Crystal & Symmetry & System & Method & Remark & Result \\
\hline
Hf$_{3}$FeRu$_{4}$ & P4/mmm, #123 & - & r2SCAN + spin-orbit coupling & - & orbital magnetic moment of iron with spins along c 0.065 μ_B; m$_{orb}$(Fe) for M ∥ a 0.075 μ_B \\
Ca$_{6}$SiN$_{2}$ & C2/m, #12 & - & r2SCAN+rVV10 & - & number of interstitial electrons per formula unit 0.52 \\
BeS & P63mc & holes & r2SCAN + spin-orbit coupling & - & thermopower S with 1e+18 carriers/cm³ at 600 K 667 uV/K; thermopower S with 1e+19 carriers/cm³ at 600 K 469 uV/K; thermopower S with 1e+20 carriers/cm³ at 600 K 281 uV/K; thermopower S with 1e+21 carriers/cm³ at 600 K 121 uV/K \\
BaIr$_{2}$B$_{2}$ & Fddd, #70 & - & r²SCAN & - & magnitude of C$_{Q}$(Ir) 714 MHz; highest nuclear quadrupole resonance frequency of iridium 364 MHz \\
cubic Si(111)/monoclinic MgMoO$_{4}$(110) interface & - & - & r2SCAN+rVV10 with HSE06 band edges & this method missed its lab check & CBO (Si − MgMoO$_{4}$) 0.01 eV \\
PdO2 & Pnnm & - & HSE06 + spin-orbit coupling & - & number density of carriers of each sign without doping at 600 K 4.2e+14 per cm³ \\
AgNi$_{6}$S$_{8}$ & R$\bar{3}$, #148 & - & r2SCAN + spin-orbit coupling & - & m$_{orb}$(Ni) for M ∥ a 0.019 μ_B \\
ZnMoTeO6 & P21212 & Mo on Te's site, in the growth that favours it most & r2SCAN+rVV10 with HSE06 band edges & further charges may be stable & formation energy at the VBM for charge state +1 -0.40 eV \\